First-principles data

ordered Zr<sub>0.125</sub>Ti<sub>0.875</sub>N [Cmmm, #65], point defect V<sub>Ti</sub><sup>×</sup> (site 2 of 4), 32-atom cell by HISS => mean density of states in a window of roughly ±0.4 eV centred on E<sub>F</sub> 0.260 states/eV per atom
NiMgSi<sub>3</sub> [C2/m, #12], point defect Fe<sub>Ni</sub>, 1 in 10 by rMS-RPBEl => mean density of states in a window of roughly ±0.4 eV centred on E<sub>F</sub> 0.266 states/eV per atom
L12 FeNi<sub>3</sub>, point defect Mo<sub>Fe</sub>, 25% Mo by DFT (PBEsol) => mean density of states in a window of roughly ±0.4 eV centred on E<sub>F</sub> 0.981 states/eV per atom, spin polarisation near the Fermi level -46.55 %, total magnetization of the cell 14.13 Bohr magnetons, largest local spin magnetic moment μ<sub>spin</sub> 3.013 Bohr magnetons
monoclinic Hf3Rh2NiInAl2 [Cm] by DFT (PBEsol) => mean density of states in a window of roughly ±0.4 eV centred on E<sub>F</sub> 0.488 states/eV per atom
VMoS<sub>3</sub>Te [P-6m2, #187], point defect Re<sub>Mo</sub> (next to 6 S), 1 in 6 by rVV10 => mean density of states in a window of roughly ±0.4 eV centred on E<sub>F</sub> 0.471 states/eV per atom, spin polarisation near the Fermi level -22.59 %, total magnetization of the cell 4.066 Bohr magnetons, largest local spin magnetic moment μ<sub>spin</sub> 0.631 Bohr magnetons
Ni<sub>6</sub>ScP<sub>4</sub> [P-6m2, #187], point defect V<sub>P</sub><sup>×</sup> (9-fold site), 33-atom cell by optB88-vdW => mean density of states in a window of roughly ±0.4 eV centred on E<sub>F</sub> 0.560 states/eV per atom
Sn<sub>3</sub>InCuAu [P3m1, #156] by vdW-DF-cx => mean density of states in a window of roughly ±0.4 eV centred on E<sub>F</sub> 0.396 states/eV per atom
Ni2AuCu [I-4m2], neutral Au vacancy, 32-atom cell by DFT (r2SCAN) => mean density of states in a window of roughly ±0.4 eV centred on E<sub>F</sub> 0.873 states/eV per atom, spin polarisation near the Fermi level -61.98 %, total magnetization of the cell 10.01 Bohr magnetons, largest local spin magnetic moment μ<sub>spin</sub> 0.769 Bohr magnetons
CrIr5 [Amm2] by DFT (PBEsol) => mean density of states in a window of roughly ±0.4 eV centred on E<sub>F</sub> 0.895 states/eV per atom
ZnPdLa<sub>4</sub> [P4/mcc, #124] by EV93 => mean density of states in a window of roughly ±0.4 eV centred on E<sub>F</sub> 1.316 states/eV per atom
SnPdRhHf [F-43m, #216], point defect V<sub>Hf</sub><sup>×</sup>, 32-atom cell by rMS-RPBEl => mean density of states in a window of roughly ±0.4 eV centred on E<sub>F</sub> 0.592 states/eV per atom
HfLaBa<sub>2</sub>O<sub>6</sub> [C2/m, #12], point defect Sc<sub>Hf</sub>, 1 in 4 by optB88-vdW => mean density of states in a window of roughly ±0.4 eV centred on E<sub>F</sub> 0.944 states/eV per atom